First-principles data

BiSbSe2Te, 2D sheet; PBE (remark: without LO-TO splitting); highest phonon wavenumber at q = 0 (without LO–TO splitting) 180 cm^-1